Calculated properties

Calculations on a molybdenum diselenide (0001) (P6<sub>3</sub>/mmc)/titanium dioxide (110) (P4<sub>2</sub>/mnm) stack with r2SCAN+rVV10 yield a work of interfacial separation of 0.314 J m⁻², a closest atomic contact across the interface of 3.13 Å and an interface dipole Δ of -0.140 eV.
With r2SCAN+rVV10, we obtain for a silver (111) (Fm-3m)/rubidium sulfide (111) (Fm-3m) stack (remark: this method failed a lab check: work of separation) a work of interfacial separation of 0.341 J m⁻².
With r2SCAN+rVV10, we obtain for a Zr<sub>3</sub>O (0001) (R-3c)/thorium oxytelluride (001) (P4/nmm) stack (remark: this method failed a lab check: work of separation) a work of interfacial separation of 1.95 J m⁻².
With r2SCAN+rVV10, we obtain for Pm-3m Ti3AlN(111) on Fm-3m Au(111) a work of interfacial separation of 4.12 J m⁻², a closest atomic contact across the interface of 2.69 Å and a ΔΦ (film relative to the substrate) of -0.530 eV.